Computed values

When AlB3N2P2 (#25) is calculated with RPA@r2SCAN (remark: doubtful: it includes the strain energy of another functional's geometry), the formation energy is -0.31 eV/atom.
When Ni3Sb (#194) is calculated with PBEsol+SOC, the density of states within about 0.2 eV of the Fermi level is 0.762 states/eV per atom.